Calculations on S substituting for N in Ge2SiN4 in I-42d (1 in 16) with PBE+D3 (remark: doubtful: it includes the strain energy of another functional's geometry) yield a substitution energy E_sub of 2.97 eV.

With MACE-MPA-0 (machine-learned potential), we obtain for Si substituting for Ga in GaAl3O6 in R3 (1 in 4) a substitution energy E_sub of -0.77 eV.

Calculations on a germanium atom occupying a silicon lattice site in SnMg2SiN4 in I-4 (substitution level 1/4) with PET-OMat-S (machine-learned potential) yield a substitution energy E_sub of 2.33 eV.

Calculations on a gallium atom occupying an aluminum lattice site in Al4CuRu in I422 (substitution level 1/16) with PBEsol yield a substitution energy E_sub of 0.20 eV.

With PBEsol, we obtain for a silicon atom occupying an aluminum lattice site (next to 1 Bi and 3 Sb) in Al3GaSb3Bi in Pmm2 (substitution level 1/12) (remark: doubtful) a substitution energy E_sub of 1.03 eV.

With vdW-DF-C09, we obtain for a titanium atom occupying a tin lattice site in SnZrBa2O6 in Fm-3m (substitution level 1/4) (remark: doubtful: it includes the strain energy of another functional's geometry) a substitution energy E_sub of -4.89 eV.

With MACE-MPA-0 (machine-learned potential), we obtain for a silver atom occupying a titanium lattice site in ordered Hf0.5Ti0.5Si in Pmc21 (substitution level 1/8) a substitution energy E_sub of 2.73 eV.

Calculations on Cl substituting for O (site 1 of 2) in HfZrSi2O8 in I-4 (1 in 16) with r2SCAN (remark: doubtful: it includes the strain energy of another functional's geometry) yield a substitution energy E_sub of 6.60 eV.

With r2SCAN, we obtain for a phosphorus atom occupying a nitrogen lattice site (next to 1 Hf, 3 Nb and 2 Ta) in Nb4TaHfN6 in Pm (substitution level 1/12) a substitution energy E_sub of 3.56 eV.

Calculations on a bromine atom occupying a tellurium lattice site in ZnHgSeTe in Pmm2 (substitution level 1/8) with PBE yield a substitution energy E_sub of -0.22 eV.

With rev-vdW-DF2, we obtain for a bismuth atom occupying a tellurium lattice site (site 3 of 4) in trigonal GeSb4Te7 (substitution level 1/21) a substitution energy E_sub of 0.95 eV.

Calculations on a magnesium atom occupying an aluminum lattice site in ReO3-type AlF3 (substitution level 1/8) with PET-OMat-S (machine-learned potential) yield a substitution energy E_sub of 3.28 eV.

Calculations on a bromine atom occupying a sulfur lattice site in orthorhombic PdS2 in Pbca (substitution level 1/16) with LDA (remark: doubtful: it includes the strain energy of another functional's geometry) yield a substitution energy E_sub of 0.71 eV.

With r2SCAN+D3(BJ)-ATM, we obtain for Pd substituting for Pt in NaPt3B in P6/mmm (1 in 18) (remark: doubtful: it includes the strain energy of another functional's geometry) a substitution energy E_sub of 0.24 eV.

Calculations on Li substituting for Ga in AuGaAl in I-4m2 (under +4.5% of biaxial strain in the (001) plane, 1 in 8) with LDA (remark: doubtful: it includes the strain energy of another functional's geometry) yield a substitution energy E_sub of -0.25 eV.

Calculations on an antimony atom occupying a tellurium lattice site (site 2 of 4) in Ga3In3Se2Te4 in Cm (substitution level 1/12) with r2SCAN+rVV10 (remark: doubtful: it includes the strain energy of another functional's geometry) yield a substitution energy E_sub of 1.47 eV.

Calculations on an iodine atom occupying a sulfur lattice site in BiCuSCl2 in Cmcm (substitution level 1/6) with PBE+D3(BJ) yield a substitution energy E_sub of 1.05 eV.

Calculations on P substituting for Ge in Si4Ge3C in P-43m (1 in 12) with LDA (remark: doubtful: it includes the strain energy of another functional's geometry) yield a substitution energy E_sub of -0.39 eV.

With rVV10, we obtain for Si substituting for Ga in In3GaSe3S in P3m1 (1 in 4) a substitution energy E_sub of 1.52 eV.

With PBEsol, we obtain for a gallium atom occupying a silicon lattice site (site 1 of 2) in ordered Ge0.5Si2.5N4 in I-4 (substitution level 1/10) (remark: doubtful: it includes the strain energy of another functional's geometry) a substitution energy E_sub of 3.03 eV.

Calculations on Mg substituting for Al in ScAl2Ga3As6 in P31m (1 in 6) with MACE-MPA-0 (machine-learned potential) yield a substitution energy E_sub of 0.34 eV.

Calculations on a zinc atom occupying an aluminum lattice site in AlSc2N3 in P-3m1 (substitution level 1/4) with PBE (remark: doubtful: it includes the strain energy of another functional's geometry) yield a substitution energy E_sub of 3.55 eV.

Calculations on a silver atom occupying a magnesium lattice site in Y2MgC2 in P-6m2 (substitution level 1/7) with PBEsol yield a substitution energy E_sub of 1.12 eV.

With MACE-MPA-0 (machine-learned potential), we obtain for Al substituting for Ga (6-fold site) in Ru3Ga4 in P-1 (under -0.5% of biaxial strain in the (100) plane, 1 in 20) a substitution energy E_sub of -0.21 eV.